LaIr2B2C in I4/mmm, (100) surface, 3.8 Å film by HSE06 hybrid DFT (remark: doubtful) => electronic DOS in a window of about ±0.2 eV centered on the Fermi energy 0.435 states/eV per atom
ZrSe2I2 in P-1 by r2SCAN+D3(BJ) => calculated bandgap energy 1.30 eV
yttrium vanadium oxide (YVO4) in I4_1/amd, Pt substituting for vanadium, doped with 16.7% platinum by GGA-PBEsol => net magnetic moment of the simulation cell (spin only) 1.002 μ_B, largest local spin magnetic moment μ_spin 0.434 μ_B
ZrV2SnSe8 in C2 by PBEsol+DMFT => largest persistent d-electron local moment in the paramagnet 1.140 μ_B, largest equal-time local magnetic moment of any d shell 2.043 μ_B, quasiparticle mass enhancement 1.765